{"formula": "isolated slab with 5 metal-atom layers built from bulk P21/c Hf0.5Zr0.5O2 in the (-111) orientation", "case": "Hf and Zr in alternate planes, with 1 × (O replaced by 2 Cl) on each face per 44 Å² cell", "xc": "r2SCAN+rVV10", "remark": "not checked against measurements", "mean bond length of chlorine with 2 cation neighbours on the face of lower vacuum level E_vac [Å]": 2.66, "average Bader charge QB of chlorine with 2 neighbouring cations at the face where the vacuum level is lower [e]": -0.68, "mean bond length of oxygen with 3 cation neighbours on the face of lower vacuum level E_vac [Å]": 2.11, "average Bader charge QB of oxygen with 3 neighbouring cations at the face where the vacuum level is lower [e]": -1.31, "mean bond length of oxygen with 4 cation neighbours on the face of lower vacuum level E_vac [Å]": 2.18, "average Bader charge QB of oxygen with 4 neighbouring cations at the face where the vacuum level is lower [e]": -1.34}
{"formula": "amorphous oxide of In and Ga in the atomic ratio 1:1", "case": "nearest metal to an H on metal at an O vacancy holding one H (charge -1; with two electrons trapped on metals)", "xc": "r2SCAN", "remark": "such values missed their lab check; a learned potential made the glass; some sites may ionize in a larger cell; most sites are probably less stable than at charge +1", "⁷¹Ga QCC magnitude (C_Q), avg. of 7 sites where the metal is Ga [MHz]": 14.9, "absolute ⁷¹Ga C_Q (lowest of 7 sites where that metal is Ga) [MHz]": 8.5, "maximum absolute ⁷¹Ga quadrupolar coupling constant C_Q among 7 sites where that atom is Ga [MHz]": 23.8, "site-to-site variation (1σ) in the magnitude of the ⁷¹Ga nuclear quadrupole coupling constant C_Q among 7 gallium sites [MHz]": 5.6}
{"formula": "elemental iodine", "sg": "Immm, #71", "case": "r2SCAN structure, axes a < b < c", "xc": "r2SCAN + Boltzmann transport with a constant mean free path", "remark": "not checked against measurements; without dispersion, so weakly bound layers or chains may lie too far apart; the lattice has imaginary phonons at 295 K in one or more functionals", "transverse Lorentz-force magnetoresistance Δρ/ρ (mean over three axes, B × MFP = 100 T nm) [%]": 0.12, "transverse Lorentz-force magnetoresistance Δρ/ρ (mean over three axes, B × MFP = 1000 T nm) [%]": 8.9, "orbital magnetoresistance with field parallel to current (average of three axes, B times mean free path = 100 T nm) [%]": 0.11, "orbital magnetoresistance with field parallel to current (average of three axes, B times mean free path = 1000 T nm) [%]": 6.5}
{"formula": "gas-phase dissociation Si(NMe2)2(NEtMe) → Si(NMe2)2 + NEtMe", "xc": "r2SCAN-D4//ωB97X-D3(BJ)", "remark": "not checked against measurements", "BDE(0 K) [eV]": 2.00}
{"formula": "IrY3", "sg": "Pnma, #62", "case": "r2SCAN structure, axes c < a < b", "xc": "HSE06 + Boltzmann transport with a constant relaxation time", "remark": "the same calculation in r2SCAN missed its lab check on Hall coefficients for a constant mean free path; a component's sign depends on the scattering that is assumed", "ordinary RH (B ∥ a, B → 0, 295 K) [×10⁻¹⁰ m³/C]": 5.64, "normal Hall coefficient at 295 K (low field along b, negative for n-type conduction) [×10⁻¹⁰ m³/C]": 0.249, "initial slope dρ_H/dB of the ordinary Hall resistivity at 295 K for B ∥ c (negative if electron-like) [×10⁻¹⁰ m³/C]": 17.8, "orientation-averaged normal Hall coefficient at 295 K (low field, negative for n-type conduction) [×10⁻¹⁰ m³/C]": 7.89}
{"formula": "aqueous C2H4NO2⁻", "case": "singlet, protonated at amide N; ligand, in any protonation state: acetohydroxamate", "xc": "ωB97M-V/SMD//B3LYP-D4 with no outer waters", "most negative donor-atom IAO charge [e]": -0.87, "maximum hydrogen IAO charge [e]": 0.310}
{"formula": "In-Ga-Zn oxide (amorphous, 1:3:6 metal atomic ratio)", "case": "Zn atom (neighbours O at 1.88, 1.96, 2.03 and 2.06 Å; nearest metal Zn at 2.80 Å; 2.29 Å from the defect) at an O vacancy (charge +1; the missing O was bonded to 1 Ga and 3 Zn; nearest metals Zn at 1.8 Å, Zn at 2.1 Å, Zn at 2.3 Å, Ga at 2.7 Å and Zn at 2.9 Å)", "xc": "LAK on r2SCAN geometries", "remark": "not checked against measurements; a learned potential made the glass; the isotropic part lacks core polarization; this form is never the stable one in HSE06", "isotropic part of the ⁶⁷Zn hyperfine interaction [MHz]": -6.6, "zinc-67 principal hyperfine parameter A of smallest magnitude [MHz]": -5.8, "principal ⁶⁷Zn hyperfine coupling constant of intermediate magnitude [MHz]": -6.6, "principal ⁶⁷Zn hyperfine coupling constant of largest magnitude [MHz]": -7.4}
{"formula": "reaction Ti(Cp)* → Ti(cyclo[CCHCHCHCH])* + H* on Si/Ti-terminated C54-TiSi2(131) (axes a < b < c)", "xc": "r2SCAN+rVV10//rev-vdW-DF2", "remark": "the same calculation in rev-vdW-DF2 missed its lab check", "Ea from the adsorbed reactant [eV]": 1.05}
{"formula": "a Si dangling bond (backed by three C) near the interface of SiO2 on the polar faces of 4H-SiC (model 2)", "case": "0.8 Å into the 4H-SiC from interface 1, the Si face, (0001), of 4H-SiC against SiO2, Fermi level at the VBM of 4H-SiC, against H2 molecules", "xc": "r2SCAN", "remark": "one site in one model; not checked against measurements", "formation energy of the charge state +1 defect from the hydrogen-passivated site [eV]": 0.17, "formation energy of the charge state 0 defect from the hydrogen-passivated site [eV]": 1.44, "formation energy of the charge state -1 defect from the hydrogen-passivated site [eV]": 3.96}
{"formula": "zircon-type hafnium(IV) silicate", "case": "vacancy on the Si sublattice (V_Si), charge -3, spin 1/2, about Cs symmetry, nucleus: O with 2 Hf at 2.05 to 2.13 Å and 1 O at 2.22 Å, with the most spin", "xc": "HSE06", "remark": "this charge is never the stable one", "atomic p spin population ρp (PAW sphere) [electrons]": 0.707}
{"formula": "O in the symmetric tilt Σ3(112)/[1-10] GB of fcc Al", "case": "most stable site, one solute atom per 0.78 nm²", "xc": "r2SCAN", "closest O-Al separation at the solute atom [Å]": 1.84, "net Bader charge of the O solute [e]": -1.92, "Voronoi volume of the O solute [Å3]": 10.9}
{"formula": "Ag2Sc", "sg": "I4/mmm, #139", "xc": "RPBE + Boltzmann transport with electron-phonon scattering", "remark": "the same calculation in r2SCAN missed its lab check", "a-axis phonon-limited resistivity at 295 K [μΩ-cm]": 9.66, "electrical resistivity due to phonon scattering at 295 K, current along c [μΩ-cm]": 9.37, "phonon-limited electrical resistivity at 295 K from the direction-averaged conductivity [μΩ-cm]": 9.56, "λ_mfp at 295 K, from ρλ/ρe-ph [nm]": 17.3}
{"formula": "reaction [CuF(H2O)5]⁺ ⇌ [CuF(OH)(H2O)3] + H2O + H⁺ in aqueous solution", "xc": "LC-ωPBE-D3(BJ)/SMD//B3LYP-D4 with no outer waters and a literature proton hydration energy", "remark": "the same calculation in ωB97M-V/SMD missed its lab check; the method's mean absolute error on like measurements is 4.1 log units", "pKa (25 °C)": 7.0}
{"formula": "Si3Ge (P-4m2) with P on 4.17% of the Si sites (1.5×10²¹ cm⁻³)", "case": "ordered alloy, periodic array of neutral dopants, site beside 4 Si, at the undoped r2SCAN lattice, site symmetry -42m, no spin-orbit coupling", "xc": "TASK on r2SCAN geometries", "remark": "not checked against measurements; another form is close in energy, and other methods may prefer it", "energy of the conduction valley at 0.33 of the way from Γ to Z relative to the band edge (undoped host) [eV]": 0.254, "change on doping in the energy of the conduction valley at 0.33 of the way from Γ to Z relative to the band edge [eV]": -0.050}
{"formula": "Be-alloyed rock-salt MgO containing 1 Be in place of Mg per 16 formula units", "case": "(001) film clamped to the lattice of VN, space group Cm", "xc": "r2SCAN+rVV10", "remark": "not checked against measurements", "effective co-ordination number of beryllium": 3, "Δr_max(Be) from the ideal site [Å]": 0.49, "Δr_max(O) from the ideal site [Å]": 0.14}
{"formula": "cassiterite (tin(IV) oxide)", "case": "Na dopant on a Sn site (Na_Sn)", "xc": "DD-RSH-CAM", "remark": "a charge may not be stable; the host's gap may be too wide", "(-/2-) defect level above the top of the valence band [eV]": 2.84, "(-/2-) defect level below the bottom of the conduction band [eV]": 1.30, "(2-/3-) defect level above the top of the valence band [eV]": 3.06, "(2-/3-) defect level below the bottom of the conduction band [eV]": 1.09}